Zn2HgMgSe4 (110) surface (I-42m, #121), MgHgSe2 termination above Zn2Se2, from the bulk band edges
functional: DFT-HSE06
valence band maximum below the vacuum level: 6.23 eV

Cd4MgSe5 (11-20) surface (R3m, #160), Cd4MgSe5 termination above Cd4MgSe5, from the bulk band edges
functional: r2SCAN+rVV10
valence band maximum below the vacuum level: 6.02 eV

cubic ZrOS (210) surface, O termination above O and S, from the bulk band edges
functional: DFT-HSE06
valence band maximum below the vacuum level: 7.13 eV

BiScWO6 (P-31c), (0001) surface, ending in half a plane of Bi over 3 O, from the bulk band edges
functional: DFT-r2SCAN
valence band maximum below the vacuum level: 5.03 eV